Computed values

compound, case, method, remark, result
bare TiN(100) surface, "bis(cyclopentadienyl)ruthenium adsorbed on a full inhibitor layer of 3-hexyne (bound by hexyne → C6H9* + ½ H2; 2.8 per nm²), 1.78 nm² supercell", transition-state theory on optB88-vdW//r²SCAN+rVV10, not checked against measurements; its electronic state is in doubt; with estimated vibrations, activation energy for molecular desorption from the Arrhenius equation at 250 °C 0.66 eV; log10 k_des (k_des in s⁻¹) for desorption of the intact molecule at 150 °C 8.4; log10 k_des (k_des in s⁻¹) for desorption of the intact molecule at 250 °C 9.9; log10 k_des (k_des in s⁻¹) for desorption of the intact molecule at 350 °C 10.9
Ni(CO)₃ → Ni(CO)₂ + CO (gas phase), -, B2GP-PLYP-D3(BJ)//ωB97X-D3(BJ), not checked against measurements, bond dissociation energy at 0 K 1.72 eV
Σ5 (310)[001] symmetric tilt coincidence-site-lattice boundary in CsCl-type RhAl with W occupying the Rh site, solute concentration at the boundary of 1 atom/0.84 nm², GGA-PBEsol, not checked against measurements, "solute-induced change in the work of separation per solute atom in the Rice-Wang model, lowest-energy site on either fracture surface (negative = embrittling) 0.79 eV"
appearance of H⁺ from gaseous GeH₂I under electron impact (co-products: GeHI + 2 e⁻), -, ωB97M-V//ωB97X-D3(BJ), not checked against measurements, thermodynamic threshold (T = 0 K) 15.35 eV
"amorphous SiO2 with 4.1 OH per nm², carrying the product of O-H* + MoCp2H2 → O-MoH(C5H5)2* + H2", "reaction MoH(C5H5)2* + H2 → MoH2(C5H5)2* + H* (with that H on an atom that held the fragment), 1.45 nm² cell, gas at 10 Pa", transition-state theory on r²SCAN+rVV10, "not checked against measurements; a product has no bond to the surface, and might desorb; an approximate top, which may be no true saddle; one patch of a glass that a learned potential made; other bonds change too; the precursor's own reaction is doubtful; the slab has a lower form", base-10 logarithm of the reverse rate coefficient in s⁻¹ at 250 °C 1.2
Si–C bond cleavage in the SiC or SiCO cluster model Si(CH₂SiH₃)₂(OH)-CH₂SiH₃ by F⁻ in aqueous solution, "explicit solvation by 3 further H2O, 1 mol dm⁻³ etchant, by an associative mechanism", LC-ωPBE-D3(BJ)/SMD//B3LYP-D4, this method missed its lab check, "ΔG‡(25 °C, largest rise from reactants or any earlier minimum) 167.2 kJ mol⁻¹; log10 of the pseudo-first-order Eyring rate constant per bond in s⁻¹ at 25 °C and 1 mol/L etchant -16.5"
dissociation of SiClOC(CH₃)(CHC(CH₃)(O))* into acac* and SiCl* on Si-terminated CoSi₂(111), acac: acetylacetonate, optB88-vdW//rev-vdW-DF2, not checked against measurements, "reaction energy E_rxn, non-interacting separate adsorbates 0.50 eV"
a free-standing (001) film of 7 cation layers cut from monoclinic (P21/c) ZrO2, bare, HSE06 on r²SCAN+rVV10 geometries, this method missed its lab check; the k-mesh can miss a band edge, E_vac − E_VBM(bulk) averaged over both surfaces 8.32 eV